Q: What does MACE-MPA-0 (machine-learned potential) give for I substituting for S (next to 3 Mo) in TiMoS4 (P-6m2) (1 in 16) (remark: doubtful: it includes the strain energy of another functional's geometry)?
A: The substitution energy E_sub is 1.4 eV.